formula; symmetry; system; method; remark; formation energy [eV/atom]; experiment
Ni₄RhCoSi₆; I4/mmm, No. 139; -; HSE06; doubtful: it includes the strain energy of another functional's geometry; -0.3; -
RbHS; Cmcm; -; PET-OMAD-S (machine-learned potential); -; -0.8; RbHS (R-3m): formation enthalpy -62.4 kcal/mol (298 K)
ordered Sr₀.₅Ca₀.₅LaAgTe₃; Pm, No. 6; -; PET-OMat-S+D3(BJ) (machine-learned potential); -; -1.3; -
Ni₈PtPdCo₂; C2/m, No. 12; -; HSE06; doubtful; -0.2; -
ordered In₀.₇₅Ga₀.₂₅Te₀.₆₂₅Se₀.₁₂₅S₀.₂₅; Cm, No. 8; -; r²SCAN+D3(BJ); doubtful: it includes the strain energy of another functional's geometry; -0.5; -
ordered Cs₀.₅K₀.₅ZnSb₀.₅P₀.₅; C2/m, No. 12; -; r²SCAN; -; -0.5; -
ordered Cd₀.₂Zn₀.₈S; Imm2, No. 44; -; HSE06; -; -0.9; -
Fe5Pt5Pd2; C2/m; -; SevenNet-0 (machine-learned potential); -; -0.1; -
HfRu6Zn; P-6m2; -; r²SCAN+rVV10; -; 0.0; -
ZrTiVN3; P3m1; -; PBEsol; -; -1.6; -
V₃C₂; Cmcm, No. 63; -; PBEsol; -; -0.6; -
YbMn2Ge2; I4/mmm; -; mBEEF; doubtful: it includes the strain energy of another functional's geometry; -0.4; -
ordered SrAuP₀.₅As₀.₅; P6̄m2, No. 187; -; r²SCAN+SOC; doubtful: it includes the strain energy of another functional's geometry; -1.1; -
Mo₄W₃Nb₂; P3̄m1, No. 164; -; r²SCAN+SOC; -; -0.1; -
SnPdScLi; F4̄3m, No. 216; -; WC; doubtful: it includes the strain energy of another functional's geometry; -0.8; -
ordered Mo₀.₅W₀.₅Pt; C2/m, No. 12; -; PET-OMAD-S (machine-learned potential); -; -0.3; -
NbAlSc₂O₇; Cm, No. 8; -; LDA; doubtful: it includes the strain energy of another functional's geometry; -3.5; -
AuRuTa; I4mm, No. 107; -; r²SCAN; -; -0.2; -
Al₂Nb₃C; P4₁32, No. 213; -; WC; doubtful: it includes the strain energy of another functional's geometry; -0.5; -
ZnGa2PoTe3; Cm; -; PBEsol; -; -0.3; -
TiSi2C3; Imm2; -; optB86b-vdW; doubtful: it includes the strain energy of another functional's geometry; -0.1; -
ordered NiZr₀.₂₅Ti₀.₇₅; I4/mmm, No. 139; -; SevenNet-l3i5 (machine-learned potential); -; -0.4; -
Zn3Se2Te; I-4m2; -; PBEsol; -; -0.6; -
Ba3P2O2Se6; P-3m1; -; vdW-DF-C09; -; -1.6; -
Nb2IrS6; C2/m; sheet, 1 layer; PET-OMat-S (machine-learned potential); doubtful: it includes the strain energy of another functional's geometry; -0.8; -
Ti2TaSb; P4/mmm; -; SOGGA; doubtful: it includes the strain energy of another functional's geometry; -0.4; -
Sn₂Mg₂Ba; P4/nmm, No. 129; -; LDA; doubtful: it includes the strain energy of another functional's geometry; -0.5; -
Al₂InAs₃; Pmn2₁, No. 31; -; PBEsol+D3; doubtful: it includes the strain energy of another functional's geometry; -0.4; -
ScIrCoGa; F-43m; -; LDA; doubtful: it includes the strain energy of another functional's geometry; -0.7; -
Ag₇Co₉; P3m1, No. 156; -; PET-OMat-S (machine-learned potential); -; 0.3; -
Al₂PtCo₂IrTi₂; P4̄m2, No. 115; -; rev-vdW-DF2; doubtful: it includes the strain energy of another functional's geometry; -0.8; -
BiLi₂CsBr₆; R3̄, No. 148; -; PET-OMat-S+D3(BJ) (machine-learned potential); -; -1.5; -